Calculated properties

## Ge(111), with one H on each top Ge atom, etch step (*Ge)Si(OH)3 + H2O(g) → *GeH + Si(OH)4(g) (H2O breaking the last Si-Ge back bond), 1.25 nm² cell
r2SCAN+rVV10 results
Ge–H distance of the newly created bond at the product geometry: 1.54 Å

## hafnium zirconate in Pc, Ta_Hf–H_i, polar orthorhombic phase, Hf and Zr in alternate (001) planes, charge 0, atom: Ta with 1 H at 1.78 Å and 7 O at 1.99 to 2.23 Å, part of the defect
r2SCAN ΔSCF results
remark: such values missed their lab check, which had only other elements; the frozen core may make Ta's shifts 10 to 20% too large
Ta 4f BE shift referenced to the tantalum-on-hafnium defect with charge +1: -0.78 eV
Ta 4f initial-state CLS vs. Ta_Hf (q = +1): -0.62 eV
final-state contribution to the Ta 4f core-level shift relative to Ta on the Hf site in charge state +1: -0.16 eV

## isolated Ir(ads) at step B (triangular microfacet) of Ag(111)
RPBE results
remark: the same calculation in r2SCAN+rVV10 missed its lab check on metal adatoms; the adatom is metastable, as it's lower once it enters or rearranges the surface; functionals disagree on its spin
ΔE_ads at the bottom of the step, from the free atom (negative for exothermic adsorption): -3.624 eV

## hydroxylated m-HfO2(-111) with 2.3 terminal and 2.3 bridging OH groups per nm², band of the antisymmetric Hf-O stretch of O bonded to three Hf and Mo (mixed with the Mo-O stretch of OH bonded to Hf and Mo; the 3rd highest in wavenumber of 3 such; one mode per cell) at the reacting site after the step O-MoF5* + H2O → O-MoF4(OH)* + HF (earlier: MoF6 binds at O-H and loses F as HF), A_cell = 1.3 nm²
r2SCAN+rVV10 results
remark: not checked against measurements; other bonds also changed, which the equation doesn't show; the product may have lower forms; less sure, as it couples to atoms that were held
per-cell infrared absorption intensity for light polarized normal to the surface: 17 km/mol